{"formula": "InAl5As3P3", "sg": "P3m1, #156", "case": "-1% biaxial strain in the (0001) plane", "xc": "r²SCAN", "lowest Γ-point phonon frequency excluding acoustic modes (imaginary reported as negative) [1/cm]": 40.02}
{"formula": "Sr2AsBr", "sg": "R-3m", "case": "+3.6% biaxial strain in the (0001) plane", "xc": "GGA-PBEsol", "lowest Γ-point phonon frequency excluding acoustic modes (imaginary reported as negative) [1/cm]": 61.53, "average high-frequency dielectric constant": 6.011, "directionally averaged long-wavelength refractive index": 2.452}
{"formula": "Be2Hg4TeSe5", "sg": "Cm, #8", "xc": "PET-OMAD-S+D3(BJ) (machine-learned potential)", "lowest Γ-point phonon frequency excluding acoustic modes (imaginary reported as negative) [1/cm]": 25.23}
{"formula": "BaCaS2O8", "sg": "R-3, #148", "xc": "r²SCAN", "lowest Γ-point phonon frequency excluding acoustic modes (imaginary reported as negative) [1/cm]": 87.58, "average high-frequency dielectric constant": 2.619, "directionally averaged long-wavelength refractive index": 1.618, "Δn (n_e − n_o)": -0.023}
{"formula": "ramsdellite titanium dioxide", "case": "at 5 GPa", "xc": "GFN1-xTB (tight binding)", "lowest Γ-point phonon frequency excluding acoustic modes (imaginary reported as negative) [1/cm]": 86.33}
{"formula": "Ag2BiAsO6", "sg": "C2, #5", "case": "+2.4% uniaxial strain along [100]", "xc": "PET-OMat-S (machine-learned potential)", "lowest Γ-point phonon frequency excluding acoustic modes (imaginary reported as negative) [1/cm]": 44.31}
{"formula": "SrPd2Al", "sg": "Pmmn", "xc": "GGA-PBEsol", "lowest Γ-point phonon frequency excluding acoustic modes (imaginary reported as negative) [1/cm]": 70.29, "total EPC strength λ": 0.191, "electronic MFP λ_e (T = 300 K) [nm]": 17.12}
{"formula": "Cd5HgS4Te2", "sg": "P3m1, #156", "xc": "PET-OMat-S (machine-learned potential)", "lowest Γ-point phonon frequency excluding acoustic modes (imaginary reported as negative) [1/cm]": 19.81}
{"formula": "MgPb5", "sg": "P-62m, #189", "xc": "GGA-PBEsol", "lowest Γ-point phonon frequency excluding acoustic modes (imaginary reported as negative) [1/cm]": 25.50}
{"formula": "Ti3WAl4", "sg": "C2/m, #12", "xc": "GGA-PBEsol", "lowest Γ-point phonon frequency excluding acoustic modes (imaginary reported as negative) [1/cm]": 118.1, "total EPC strength λ": 0.431, "electronic MFP λ_e (T = 300 K) [nm]": 5.193}
{"formula": "MgCd3Te3S", "sg": "Cm, #8", "xc": "GGA-PBEsol", "lowest Γ-point phonon frequency excluding acoustic modes (imaginary reported as negative) [1/cm]": 39.41}
{"formula": "Rb3CuI2", "sg": "Immm, #71", "xc": "HSE", "lowest Γ-point phonon frequency excluding acoustic modes (imaginary reported as negative) [1/cm]": 36.90}
{"formula": "iodine trifluoride", "sg": "Cmc21, #36", "xc": "MACE-MPA-0+D3(BJ) (machine-learned potential)", "remark": "doubtful: it relaxed to a cell whose proportions differ from the given one's by over 8%", "lowest Γ-point phonon frequency excluding acoustic modes (imaginary reported as negative) [1/cm]": 56.35}
{"formula": "WAl", "sg": "P4/mmm", "xc": "SevenNet-0 (machine-learned potential)", "lowest Γ-point phonon frequency excluding acoustic modes (imaginary reported as negative) [1/cm]": 68.29}
{"formula": "SnCl3Br", "sg": "Pmn21", "case": "at 3 GPa", "xc": "rVV10", "lowest Γ-point phonon frequency excluding acoustic modes (imaginary reported as negative) [1/cm]": 39.32}
{"formula": "Ag2BaSrSb2", "sg": "P-4m2, #115", "xc": "HSE", "lowest Γ-point phonon frequency excluding acoustic modes (imaginary reported as negative) [1/cm]": -31.00}